Computed values

We ran DFT-PBEsol on wurtzite MgSe [P6₃mc] and found that its volume is 26.1 Å³/atom.